Simulation summary

HSE predicts that YCrSi [P4/nmm] (remark: not the ground state; doubtful; without LO-TO splitting) has a highest Γ-point phonon frequency of 399 cm^-1.

MACE-MPA-0+D3(BJ) (machine-learned potential) predicts that Ga4GeAs2Se [I-42m] has a ΔH_f of -0.26 eV per atom.

v2-sregTM predicts that Sc2InGaO6 [P-3m1] has a directionally averaged hole effective mass (harmonic mean) of 0.739 m_e.

PET-OMAD-S+D3(BJ) (machine-learned potential) gives Ga4NAs2Sb [I-42m] (at 0.5 GPa) a lowest zone-center optical phonon frequency (negative if imaginary) of 68.79 cm^-1.

GGA-PBEsol gives PtMg2 [Fm-3m] a mean atomic volume of 20.0 Å³/atom.

DD-r²SCANH predicts that La2TiO5 [Cmcm] has a theoretical smallest direct gap of 5.518 eV.

GGA-PBEsol gives Ta3Nb2CN4 [P3m1] a resistivity ρ at 300 K of 22.3 μΩ·cm.

MACE-MPA-0 (machine-learned potential) gives SrCuSi3 [I4mm] an incompressibility of 81 GPa.